ordered Mg0.75Cd0.25Te (space group P-43m), Ag_{i}, chemically ordered alloy by DD-RSH-CAM => d_min(Ag–Te), q = +1 2.84 angstrom
BN, primary N recoil, hexagonal BN structure, bonded to 3 B, 192-atom cell at 0 K, at r2SCAN+rVV10's lattice, kicked about 3° off [0001], 88° from pointing at a bonded neighbour, on a line that passes 0.2 Å from the B atom 3.2 Å ahead, one trajectory after a recoil of 32.6 eV by r2SCAN molecular dynamics => E_pot(t = 2.65 fs) − E_pot(perfect crystal) 1.56 eV, E_pot(t = 3.72 fs) − E_pot(perfect crystal) 3.09 eV, E_pot(t = 5.36 fs) − E_pot(perfect crystal) 6.06 eV, E_pot(t = 7.66 fs) − E_pot(perfect crystal) 10.48 eV, E_pot(t = 11.57 fs) − E_pot(perfect crystal) 18.82 eV, E_pot(t = 17.4 fs) − E_pot(perfect crystal) 18.06 eV
cubic Y2O3 (space group Ia-3), F on O's site next to Si on Y's site, in its lowest form at each charge by r²SCAN (remark: not checked against measurements) => relaxation volume (charge state +2, electron reservoir at the VBM) -11.4 Å^3, relaxation volume for q = +2, EF at the CBM -2.7 Å^3, lower bound over defect orientations of the formation energy change per unit tensile biaxial strain in the (001) plane, charge +2, Fermi level at VBM 76 meV/%, (dE_f/dε_∥)_max over orientations, (001) biaxial strain, tension positive, q = +2, EF = E_VBM 121 meV/%, strain derivative of the defect formation energy for uniaxial stress along [110] (tensile strain positive), charge state +2, EF at the VBM, minimum over defect orientations 16 meV/%, upper limit over orientations of the formation energy vs. tensile strain slope, uniaxial stress along [110], charge +2, Fermi energy at the valence band edge 65 meV/%
Ca+Ge co-substituted AlN in the zinc blende structure (cation site fractions: Ca 16.7%, Ge 16.7%), unstressed, disorder represented by a single Al32Ca8Ge8N48 quasirandom cell by r2SCAN+rVV10 => Q_Bader(Al), mean 2.48 e, Q_Bader(Ge), mean 2.00 e, Q_Bader(Ca), mean 1.43 e, Q_Bader(N), mean -2.23 e
thermal ALD of Ru on Ru(10-15) using Ru(DMPD)(EtCp) followed by H2O, doses: 10 Pa for 2 s then 100 Pa for 10 s, with 5 s purges, dmpd: 2,4-dimethylpentadienyl by a mean-field microkinetic model on optB88-vdW//rev-vdW-DF2 (worse than guessing on published processes) (remark: this model missed its lab check; every site acts as a step edge in the model; the precursor already loosens a ligand as it lands; the model has no sink for the precursor's carbon, so any that stays limits growth; no sign that the precursor is stable) => upper bound of the ALD temperature window, 50–400 °C scan 400 °C
4H-SiC, Sc_{Si}–C_{Si} center, charge-state-specific ground-state geometry by r²SCAN (remark: its two charges lie on unlike sites or axes; not checked against measurements) => (0/-) thermodynamic transition level above the valence band edge 0.94 eV, pressure coefficient of the (0/-1) transition level relative to the valence band maximum -28 meV/GPa, shift per unit pressure of the (0/-1) trap depth measured from the conduction band edge, EC − ET 30 meV/GPa
amorphous oxide of In and Ga in the atomic ratio 2:1, O atom (bonded to 4 In; 3.71 Å from the defect) at interstitial H (charge -1; as a hydroxyl; nearest metals Ga at 2.3 Å, In at 2.4 Å, In at 2.5 Å, In at 2.7 Å and In at 2.8 Å) by HSE06 on r2SCAN geometries (remark: such values missed their lab check; a learned potential made the glass; it may ionize in a larger cell; metals trap two of the electrons, and in HSE06 such forms are almost never as stable as charge +1) => ¹⁷O quadrupole coupling constant (C_Q) 1.64 MHz
Hf0.5Zr0.5O2:(Y,Ta) in the polar Pca2₁ phase, on 6.25% and 6.25% of cation sites respectively, lattice-matched to the polar phase's (001) plane under +2% biaxial strain, own minimum-energy orientation, cation disorder from a single Hf14Zr14Y2Ta2O64 SQS by GGA-PBEsol (remark: not checked against measurements) => minimum pseudocubic lattice parameter 4.983 angstrom, bpc (apc ≤ bpc ≤ cpc) 5.145 angstrom, longest pseudocubic axis 5.352 angstrom
free-standing (111) slab of polar orthorhombic (Pca21) HfO2 with 6 cation layers, P along c, +P face capped with 1 OH⁻ and −P face with 1 H⁺, 2 Gd substituting Hf plus 1 O vacancy per 45 Å² cell, dopants in the top cation layer of the +P face by PBEsol on r2SCAN+rVV10 geometries (remark: the same calculation in r2SCAN+rVV10 missed its lab check; includes a lasting rearrangement of the host; the doped film is only metastable with the dopants in the middle) => E_seg vs. mid-film position (negative = favourable) -1.154 eV per Gd
transition state of the gas-phase protolysis WH2Cp2 + CH3SH → WH2(CH3S)Cp + CpH, on the singlet potential energy surface by ωB97X-D3(BJ) => W-C distance (breaking bond) 2.12 angstrom, order of the breaking tungsten-carbon bond from Mayer analysis 2.17, H-S distance (breaking bond) 1.59 angstrom, order of the breaking hydrogen-sulfur bond from Mayer analysis 0.49, r(W–S) for the bond being formed 2.43 angstrom, Mayer bond order of the forming W-S bond 0.81
S segregated to the coincidence interface between W(001) and TiN(001), 1 solute per 0.80 nm², 8:9 surface unit cell match, twist angle 45°, TiN strain -0.2% and -0.2% by r²SCAN (remark: not checked against measurements; an idealized interface, with no sites tried inside the TiN) => solute segregation energy to the free W fracture surface relative to a substitutional site in bulk W (negative if bound) -6.80 eV
clean wurtzite ZnO(10-10), ordered monolayer of the alcohol C10H5F17O (R-OH → RO* + H*, R = 1H,1H,2H,2H-perfluorodecyl, H* on a surface anion), molecules packed at 2.39 per nm², 2 to a cell by BEEF-vdW on rev-vdW-DF2 geometries (remark: this kind of calculation missed its lab check; such changes were mostly too negative; protons moved, so the layer isn't quite the equation's product) => coating-induced vacuum level shift without band bending 0.07 eV
diamond-cubic Ge, Bi_{Ge}–As_{Ge} center, spin-polarized, total moment 1 μB at charge state +1 and 0 μB at charge state 0 by r²SCAN (remark: one charge is never the lowest (negative U); it has rearranged away from the named sites; one vibration describes it poorly; such values missed their lab check) => effective vibrational quantum ħΩ at charge +1 along the generalized coordinate Q between charge states +1 and 0 10 meV, effective vibrational quantum ħΩ at charge 0 along the generalized coordinate Q between charge states +1 and 0 12 meV
sapphire (Al2O3), Va_{Al}–Mg_{Al} center, charge-state-specific ground-state geometry by HSE (remark: the pair may not be bound; not checked against measurements) => relaxation volume (charge state -2, electron reservoir at the VBM) 10.1 Å^3, relaxation volume for q = -2, EF at the CBM -6.3 Å^3
interstitial hydrogen in amorphous gallium zinc oxide (Ga:Zn = 1:1), 162-atom supercell, sample 4 by r2SCAN + transition-state theory (remark: a learned potential made the glass; the activation energy is too high, to judge by measurements) => log10 of the defect diffusion coefficient in cm²/s at 100 °C, with the Fermi level at the CBM and trapping at charge -1 -15.2, log10 of the defect diffusion coefficient in cm²/s at 200 °C, with the Fermi level at the CBM and trapping at charge -1 -12.4, log10 of the defect diffusion coefficient in cm²/s at 300 °C, with the Fermi level at the CBM and trapping at charge -1 -10.6, log10 of the defect diffusion coefficient in cm²/s at 400 °C, with the Fermi level at the CBM and trapping at charge -1 -9.4
ordered Hf0.5Zr0.5O2 (space group Pc), Y_{Hf}, polar orthorhombic phase, Hf and Zr in alternate (001) planes, charge +1, spin 1, about C1 symmetry, nucleus: O with 2 Zr at 2.06 to 2.36 Å, 1 Hf at 2.17 Å and 1 O at 2.29 Å, 2.8 Å from the atom with the most spin by r2SCAN on HSE06 geometries (remark: a lower, rearranged state exists; the defect's images may have set the spin's place) => ¹⁷O NQCC -6.45 MHz, site spin magnetisation (Voronoi-cell integration) 0.399 electrons
Pmc21 MgZnO2 doped with 2.6×10^21 cm^-3 Si on Mg sites (12.5% substitution), ordered-alloy model without spin-orbit coupling, periodic arrangement of neutral dopant atoms, undoped bulk r2SCAN cell dimensions by HSE06 on r2SCAN geometries (remark: this method missed its lab check) => electron Drude effective mass 0.783 m0, ωp (unscreened) 3.05 eV
aqueous Mo-O scission with OH⁻ as the etching species (MoO2(OH)-OMoO2OH cluster for MoO3), 4 extra explicit H2O, [etchant] = 1 M, hydrolysis pathway by LC-ωPBE-D3(BJ)/SMD//B3LYP-D4 (remark: this method missed its lab check; the metal has fewer neighbors than in many solids, so may react far more easily than its film; the metal may hold too few waters; ωB97M-V's barriers on metals are below measured ones; forms with a further bridge, which can be much lower, were left out) => overall free-energy barrier ΔG‡ (25 °C, largest climb from the reactants or any earlier minimum) 43.0 kJ/mol, log₁₀(k_TST/s⁻¹) per bond (25 °C, [etchant] = 1 M) 5.3
splitting of surface-bound COH into surface-bound CO and one hydrogen adatom on the silicon/titanium-terminated (131) face of C54 TiSi2 (a-axis shortest, c-axis longest) by RPBE//rev-vdW-DF2 (remark: not checked against measurements) => reaction energy at infinite separation of the adsorbed species -0.84 eV
cubic GaP, Hg_{Ga}, spin-polarized, total moment 1 μB at charge state 0 and 0 μB at charge state -1 by HISS (remark: this method missed its lab check) => (0/-) thermodynamic transition level above the valence band edge 0.22 eV, (0/-) thermodynamic transition level below the conduction band edge 2.32 eV
IrSi (space group Pnma), vacancy-mediated manganese diffusion, substitutional on the Ir site, paired with an Ir vacancy, b < a < c setting, chemical potentials limited by the elemental phases or spontaneous vacancy formation, competing compounds neglected by r²SCAN (remark: this method missed its lab check; diffusion in real samples may be far faster) => diffusion activation energy at the equilibrium vacancy concentration under Ir-rich conditions 4.33 eV, diffusion activation energy at the equilibrium vacancy concentration under Si-rich conditions 2.86 eV
CaF2 (space group Fm-3m), Cr migration by the interstitial mechanism, path: the lowest for long-range travel, charge +3 by GGA-PBEsol (remark: the supercell may bias an open shell's anisotropy; not checked against measurements) => minimum ∂Em/∂ε_biax over orientations, (001) plane, tensile strain positive -77 meV/%, maximum ∂Em/∂ε_biax over orientations, (001) plane, tensile strain positive 2 meV/%, min. dE_m/dε over orientations (uniaxial stress ∥ [110], tensile ε > 0) -90 meV/%, (∂Em/∂ε)_max over orientations, uniaxial stress along [110], tension positive 55 meV/%
tetragonal (P42/nmc) ZrO2 with Al on 12.5% of the cation sites and compensating vacancies on 3.12% of the O sites, with the dopants clustered on neighbouring sites, stress-free, Zr28Al4O62 cell by r2SCAN+rVV10 (remark: this method missed its lab check) => E − E_Pca2_1 -9.8 meV per formula unit
reconstructed a-SiO2 surface with free OH groups, further modified with 4.1 HCl per nm², recoil ejection of SiCl2 from the surface, whole SiCl2 group kicked along the outward surface normal, 2 Si–O bonds to the surface, group's Si atom 1.29 Å below the topmost atom, 1.45 nm² cell, 0 K by r2SCAN molecular dynamics (remark: not checked against measurements; a learned potential made the glass) => outward E_kin of SiCl2 after escape (estimate for 32.21 eV recoil) 11.99 eV, outward E_kin of SiCl2 after escape (estimate for 35.39 eV recoil) 18.79 eV